First-principles data

HSE06 predicts that In2Ga3As3Sb2 [Cm] has a computed width of the largest electronic gap close to E_F of 0.316 eV and a computed energy gap between occupied and unoccupied states of 0.316 eV.
ωB97X predicts that Al substituting for Sn in HfSnS4 [P-3m1] (25% Al) (remark: doubtful: the moment doesn't fit the electron count, so bands are partly filled on this k-mesh) has a computed width of the largest electronic gap close to E_F of 0.695 eV, a computed energy gap between occupied and unoccupied states of 0.000 eV, a total magnetization of the cell of 0.625 μB and a maximum site-projected spin moment of 0.232 μB.
HSE06 gives Cd2Zn4S5Se [R3m] a computed width of the largest electronic gap close to E_F of 1.648 eV and a computed energy gap between occupied and unoccupied states of 1.648 eV.
evGW@r2SCAN predicts that SeS2 [P1] has a computed width of the largest electronic gap close to E_F of 3.279 eV and a computed energy gap between occupied and unoccupied states of 3.279 eV.
PBEsol gives Ag2BiInS4 [Pmn2_1] (remark: doubtful: it relaxed to a cell whose proportions differ from the given one's by over 8%) a computed width of the largest electronic gap close to E_F of 1.062 eV and a computed energy gap between occupied and unoccupied states of 1.062 eV.
HISS gives Sr2NiPoO6 [C2/m] a computed width of the largest electronic gap close to E_F of 0.408 eV and a computed energy gap between occupied and unoccupied states of 0.408 eV.
HSEsol gives K2HF [P4/mmm] a computed width of the largest electronic gap close to E_F of 5.104 eV and a computed energy gap between occupied and unoccupied states of 5.104 eV.
HSE06 predicts that cubic rubidium hexaiodopalladate has a computed width of the largest electronic gap close to E_F of 0.708 eV and a computed energy gap between occupied and unoccupied states of 0.708 eV.